{"compound": "adsorbate-free (111) surface of CoSi2 with Si/Co/Si as its top three atomic layers", "system": "surface Co atom (bonded to 7 Si, and to S of the adsorbate; 0.5 Å below the adsorbate-free surface's top heavy atom) beside intact adsorbed thiophene, θ = 0.91 nm⁻²", "method": "r2SCAN+rVV10", "smallest bonded Co–Si distance [Å]": 2.29, "largest bonded Co–Si distance [Å]": 2.38, "d(Co–S_ads) [Å]": 2.23}